## YCu3Al2 [#191], neutral Al antisite on the Cu site, 54-atom simulation cell
PBEsol results
density of states N(E) averaged over approximately E_F ± 0.4 eV: 0.438 states/eV per atom

## Nb2MoSi [#131]
PBEsol results
density of states N(E) averaged over approximately E_F ± 0.4 eV: 0.661 states/eV per atom
G_VRH: 119.0 GPa
Young's modulus (Voigt–Reuss–Hill average): 302.5 GPa
elastic stiffness constant C11: 398.6 GPa
elastic stiffness constant C12: 133.4 GPa
elastic stiffness constant C13: 122.3 GPa

## Y4Cd4Al3Ga [#44]
PBEsol results
density of states N(E) averaged over approximately E_F ± 0.4 eV: 0.604 states/eV per atom

## Hf2Cu2Ga [#127], substitutional Li on the Ga site, substituted fraction x = 1/6
PBEsol results
density of states N(E) averaged over approximately E_F ± 0.4 eV: 0.679 states/eV per atom

## VTe2 [P-3m1]
HSE06 results
density of states N(E) averaged over approximately E_F ± 0.4 eV: 0.407 states/eV per atom
spin polarisation near the Fermi level: 39.43 %
largest local magnetic moment (spin contribution): 1.935 μB

## Ag2O3 (silver(III) oxide) [#43], substitutional Sc on the Ag site, substituted fraction x = 1/12
r²SCAN+rVV10+SOC results
remark: doubtful: it includes the strain energy of another functional's geometry
substitution energy: -8.82 eV

## CsClF [#139]
vdW-DF2 results
electron effective mass: 1.96 m_e

## ZrTiGe [#189]
SevenNet-l3i5 (machine-learned potential) results
G_VRH: 33.54 GPa
Young's modulus (Voigt–Reuss–Hill average): 91.91 GPa
elastic stiffness constant C11: 158.3 GPa
elastic stiffness constant C12: 116.9 GPa
elastic stiffness constant C13: 92.72 GPa
elastic stiffness constant C33: 145.9 GPa

## ScZr4Cu [P4/mmm], (101) surface, 12.3 Å film
vdW-DF3-opt1 results
remark: doubtful: it includes the strain energy of another functional's geometry
γ_surf: 1.87 J m-2

## scheelite lutetium orthovanadate, (101)-oriented surface, 13.5 Å thick film
WC results
remark: doubtful: it includes the strain energy of another functional's geometry
γ_surf: 1.13 J m-2

## Al2In2PAsSb2 [#38]
r²SCAN results
polycrystalline P-wave velocity: 4.650 km s⁻¹
polycrystalline transverse sound velocity: 2.601 km s⁻¹
θ_D from elastic constants: 283.9 K

## alpha-tellurium dioxide [#92], substitutional Bi on the Te site, substituted fraction x = 1/8
r²SCAN results
lattice parameter a: 4.921 Å
unit-cell parameter c: 7.594 Å
average distance from the dopant site to its 4 nearest neighbors: 2.244 Å
volumetric strain based on volume per atom: 1.669 %

## TaRuCoAl [#216], substitutional Ga on the Al site, substituted fraction x = 1/8
PBEsol+DMFT results
largest persistent d-electron local moment in the paramagnet: 0.587 μB
max. instantaneous d moment: 1.496 μB

## YLuH2O2S2 [Pm]
PBEsol results
electron effective mass: 1.47 m_e

## Mg4Pd5Au [#123], (110)-oriented surface, 9.1 Å thick film
r²SCAN results
work function: 4.20 eV

## ordered CdSe0.5Te0.5 [#122], (110)-oriented surface, 8.9 Å thick film
BLYP results
γ_surf: 0.18 J m-2

## PbZnSe2 [#186], sheet, number of layers: 1
r²SCAN+rVV10 results
remark: doubtful
valence band maximum below the vacuum level: 3.32 eV

## PbRuTeO6 [#149], (11-20)-oriented surface, 10.5 Å thick film
PBEsol results
mean NN distance: 1.937 Å
z_max − z_min of the slab's atomic positions: 10.43 Å
closest atom–atom distance: 1.672 Å

## Pt2CuAl3 [#115], substitutional Ga on the Al site (next to 4 Pt), substituted fraction x = 1/12
r²SCAN results
lattice parameter a: 4.157 Å
unit-cell parameter c: 11.65 Å
average distance from the dopant site to its 4 nearest neighbors: 2.555 Å
volumetric strain based on volume per atom: 0.072 %

## Cd3S2Se [#146], substitutional Cl on the Se site (site 2 of 2), substituted fraction x = 1/4
r²SCAN results
theoretical maximum bandgap in the neighbourhood of the Fermi energy: 1.174 eV
theoretical gap between the highest occupied and lowest unoccupied levels: 0.000 eV

## ZrMoSe3Te [#156], substitutional S on the Se site (site 3 of 3), substituted fraction x = 1/12
LDA results
remark: doubtful: it includes the strain energy of another functional's geometry
substitution energy: -0.64 eV

## Zr3Ir [#121], (101)-oriented surface, 12.5 Å thick film
LDA results
density of states N(E) averaged over approximately E_F ± 0.2 eV: 1.230 states/eV per atom

## Co2NiCuAl4 [#38]
HISS results
density of states N(E) averaged over approximately E_F ± 0.4 eV: 0.201 states/eV per atom

## La2AgCu [#31], (100)-oriented surface, 4.7 Å thick film
r²SCAN+SOC results
density of states N(E) averaged over approximately E_F ± 0.2 eV: 1.127 states/eV per atom